compound, case, method, remark, d_min(N_ads-Ir_surf) [Å], d_min(Ti_ads-O_surf) [Å], largest Ti-N bond length change upon adsorption [Å], largest C-N bond length change upon adsorption [Å], largest C-H bond length change upon adsorption [Å]
"Ti(NMe2)4 adsorbed on Ir(111), with a quarter layer of O in fcc hollows (2×2)", "coverage 0.98 per nm², intact", r2SCAN+rVV10, "partly dissociated, with a bond stretched by over 18%", 2.17, 2.04, 0.428, 0.032, -0.016